Simulation summary

With PBEsol, we obtain for intermetallic CoAl3 (space group P-1, #2) an electronic density of states near the Fermi level (within about 0.4 eV) of 0.279 states/eV per atom.
With r²SCAN, we obtain for La2Cu2P3 (lanthanum copper phosphide) (space group P-1, #2) an electronic density of states near the Fermi level (within about 0.4 eV) of 0.117 states/eV per atom.
With GAM, we obtain for Cd substituting for Ga (site 2 of 3) in Ca2PtPd3Ga4 (space group C222) (1 in 12) an electronic density of states near the Fermi level (within about 0.4 eV) of 0.463 states/eV per atom.
With vdW-DF2, we obtain for a neutral Sb-site vacancy in Mn2Pd5Sb (manganese palladium antimonide) (space group Pbam, #55) (32 atoms per supercell) an electronic density of states near the Fermi level (within about 0.4 eV) of 0.387 states/eV per atom, a net spin magnetic moment per cell of 0.000 μ_B and a largest local spin magnetic moment μ_spin of 3.927 μ_B.